The Mössbauer hyperfine parameters of 121Sb in Ba3Sn2Sb4 [C2/m, monoclinic] was studied in r2SCAN+rVV10, where its ⟨δ⟩ relative to InSb equals -0.20 mm/s.
The 121Sb Mössbauer spectrum of YCo2Sb2 [P4/nmm] was studied in r2SCAN, where its ⟨δ⟩ relative to InSb equals 2.17 mm/s.
The Mössbauer hyperfine parameters of 121Sb in KSb2O4(PO4) [C2/c, monoclinic] was studied in r2SCAN, where its ⟨δ⟩ relative to InSb equals 8.49 mm/s.
The Mössbauer hyperfine parameters of 121Sb in Sb2(HPO3)3 [P-1, triclinic] was studied in r2SCAN, where its ⟨δ⟩ relative to InSb equals -6.00 mm/s.
Within r2SCAN+rVV10, the Mössbauer hyperfine parameters of 121Sb in BaSrCdSb2 [Cmc2_1, orthorhombic] is found to have a ⟨δ⟩ relative to InSb of 0.92 mm/s.
Within r2SCAN+rVV10, the Mössbauer hyperfine parameters of 121Sb in Ba2AgSb2 [C2/m, monoclinic] is found to have a ⟨δ⟩ relative to InSb of 0.92 mm/s.
The Mössbauer hyperfine parameters of 121Sb in Sc4BiSb3 [I4/mmm, tetragonal] was studied in r2SCAN+rVV10, where its ⟨δ⟩ relative to InSb equals 1.32 mm/s.
Within r2SCAN, the Mössbauer hyperfine parameters of 121Sb in Rh4SiSb3 [Pm, monoclinic] is found to have a ⟨δ⟩ relative to InSb of 1.13 mm/s.
The Mössbauer hyperfine parameters of 121Sb in monoclinic CoSb2 [P2_1/c, monoclinic] was studied in r2SCAN, where its ⟨δ⟩ relative to InSb equals -0.34 mm/s.
Within r2SCAN+rVV10, the Mössbauer hyperfine parameters of 121Sb in YZn3Sb3 [P6_3/mmc, hexagonal] is found to have a ⟨δ⟩ relative to InSb of 1.50 mm/s.
Within r2SCAN+rVV10, the Mössbauer hyperfine parameters of 121Sb in Ba2Sb2Se5 [P2_1, monoclinic] is found to have a ⟨δ⟩ relative to InSb of -3.91 mm/s.
Within r2SCAN+rVV10, the Mössbauer hyperfine parameters of 121Sb in ordered La4Sb1.5P1.5 [C2, monoclinic] is found to have a ⟨δ⟩ relative to InSb of 1.29 mm/s.